| compound | space group | functional | remark | result |
|---|---|---|---|---|
| CdBaO2 | Pnma | HSE06 with spin-orbit coupling where it matters, averaged at 300 K, over all directions | - | average effective mass of holes with the HSE06 hybrid functional 1.55 m0 |
| P4/nmm LaOBr(001) on I4/mmm Ca4As2O(001) | - | r2SCAN+rVV10 with HSE06 band edges | - | hole barrier from the film into the substrate -3.82 eV; electron barrier from the substrate into the film -0.658 eV |
| Co (0001) (P63/mmc)/LaP (100) (Fm-3m) | - | r2SCAN+rVV10 | - | shortest interatomic distance across the interface 2.30 Å; interface dipole 1.46 eV |
| SnS2 (0001) (P-3m1)/WS2 (0001) (P63/mmc) heterojunction | - | r2SCAN+rVV10 with HSE06 band edges | - | hole barrier from the film into the substrate -1.82 eV; electron barrier from the substrate into the film -1.04 eV |
| Cu (100) (Fm-3m)/CaMoO4 (001) (I41/a) | - | r2SCAN+rVV10 | - | shortest interatomic distance across the interface 2.03 Å; interface dipole 0.463 eV |
| CsPbBr3 (100) (Pm-3m) with a SrAg5 (10-10) (P6/mmm) overlayer | - | r2SCAN+rVV10 with HSE06 band edges | this method failed a lab check: a barrier's change between two metals on one substrate | EF − Ev at the interface 0.900 eV |
| Ba4Sb2O (001) (I4/mmm)/Ba2OTe (001) (P4/nmm) | - | r2SCAN+rVV10 | - | work of separation per unit area 0.684 J m-2; shortest interatomic distance across the interface 3.54 Å; interface dipole -0.217 eV |
| NiTe2 (0001) (P-3m1)/ZrN (100) (Fm-3m) | - | r2SCAN+rVV10 | - | work of separation per unit area 1.48 J m-2; shortest interatomic distance across the interface 2.99 Å; ΔΦ (film relative to the substrate) 2.49 eV |
| CuSe2 (010) (Pnnm)/Co (0001) (P63/mmc) | - | r2SCAN+rVV10 | - | work of separation per unit area 2.17 J m-2; shortest interatomic distance across the interface 2.34 Å; ΔΦ (film relative to the substrate) 0.203 eV |
| Ia-3 Y2O3(110) on Ia-3 Gd2O3(110) | - | r2SCAN+rVV10 | - | work of separation per unit area 2.99 J m-2; shortest interatomic distance across the interface 2.24 Å; interface dipole 0.255 eV |
| La2O3 (110) (Ia-3) with a HfIr3 (110) (Pm-3m) overlayer | - | r2SCAN+rVV10 with HSE06 band edges | this method failed a lab check: a barrier's change between two metals on one substrate | Ec − EF at the interface 1.19 eV; EF − Ev at the interface 3.72 eV |
| ZrB2 (0001) (P6/mmm)/SrZn2P2 (0001) (P-3m1) | - | r2SCAN+rVV10 | - | shortest interatomic distance across the interface 2.65 Å; interface dipole 0.618 eV |
| SrGa2Te4 (110) (Cccm)/Si (111) (Fd-3m), fit 2 | - | r2SCAN+rVV10 | - | shortest interatomic distance across the interface 2.44 Å |
| Pt (111) deposited on fluorite-structured CaF2 (111) | - | r2SCAN+rVV10 with HSE06 band edges | - | Ec − EF at the interface 5.02 eV |
| PtP2 (110) (Pa-3)/LaFeO3 (100) (Pnma) heterojunction | - | r2SCAN+rVV10 with HSE06 band edges | - | hole barrier from the film into the substrate 1.65 eV; electron barrier from the substrate into the film -0.251 eV |
| double perovskite TaAlCa2O6 | - | r²SCAN | - | calculated band gap 4.77 eV |
| Amm2 BaTiO3(010) on Fd-3m Si(100), fit 2 | - | r2SCAN+rVV10 | - | shortest interatomic distance across the interface 1.65 Å; interface dipole -1.56 eV |
| BaTiO3 (100) (P4mm)/HgCdTe2 (001) (P-4m2) [zincblende (100)] | - | r2SCAN+rVV10 | - | work of separation per unit area 0.404 J m-2; shortest interatomic distance across the interface 2.51 Å; interface dipole -0.169 eV |
| Bi2Ru2O7 (110) (Fd-3m)/SiC (110) (F-43m) | - | r2SCAN+rVV10 | this method failed a lab check: work of separation | work of separation per unit area 2.65 J m-2 |
| R3m MoS2(0001) on Fm-3m PbSe(111) | - | r2SCAN+rVV10 with HSE06 band edges | - | hole barrier from the film into the substrate -0.919 eV; electron barrier from the substrate into the film 0.181 eV |
| CaS (100) (Fm-3m)/PdS (001) (P42/m) heterojunction | - | r2SCAN+rVV10 with HSE06 band edges | - | hole barrier from the film into the substrate -0.468 eV; electron barrier from the substrate into the film 2.05 eV |
| F-43m ScPdSb(110) on P42/mnm SnO2(110) | - | r2SCAN+rVV10 with HSE06 band edges | - | hole barrier from the film into the substrate 3.62 eV; electron barrier from the substrate into the film 1.17 eV |
| ScVO4 (101) (I41/amd)/GaAs (110) (F-43m) heterojunction | - | r2SCAN+rVV10 with HSE06 band edges | - | hole barrier from the film into the substrate -3.59 eV; electron barrier from the substrate into the film -0.752 eV |
| I4/mmm TiAl3(112) on I-42d CuBS2(101) | - | r2SCAN+rVV10 with HSE06 band edges | this method failed a lab check: a barrier's change between two metals on one substrate | Ec − EF at the interface 1.54 eV; EF − Ev at the interface 1.19 eV |